Calculated properties

r2SCAN+rVV10 predicts that CsSiPTe [P-1] has a calculated density of 3.84 g/cm3 and an atomization energy per atom of 3.48 eV per atom.

r2SCAN predicts that BiCd₂HoO₆ [R3] has a calculated density of 8.34 g/cm3 and a formation energy with respect to competing phases of -1 meV/atom.

r2SCAN gives chalcopyrite AgFeSe2 [I-42d] a calculated density of 5.56 g/cm3 and an atomization energy per atom of 3.47 eV per atom.

r2SCAN gives antifluorite dirubidium telluride [Fm-3m] a calculated density of 3.17 g/cm3, a formation energy with respect to competing phases of -168 meV/atom and an atomization energy per atom of 2.46 eV per atom. Experiment gives Rb2Te (phase not stated) a density of 3.62 g/cm³ (pycnometric).

r2SCAN gives InS₂Zr [R3m] a calculated density of 4.78 g/cm3, a formation energy with respect to competing phases of 45 meV/atom, an atomization energy per atom of 4.80 eV per atom and a N(E_F) of 0.49 per eV per atom.

r2SCAN gives MgAgAs-type AuScSn a calculated density of 8.87 g/cm3, a formation energy with respect to competing phases of -167 meV/atom and an atomization energy per atom of 4.42 eV per atom.

r2SCAN predicts that Na3BaYbN [P3m1] has a calculated density of 3.44 g/cm3, a formation energy with respect to competing phases of 152 meV/atom, an atomization energy per atom of 2.39 eV per atom and a N(E_F) of 0.89 per eV per atom.

r2SCAN+rVV10 gives LiSCN [C2/m] a calculated density of 1.68 g/cm3, a formation energy with respect to competing phases of 149 meV/atom and an atomization energy per atom of 4.73 eV per atom.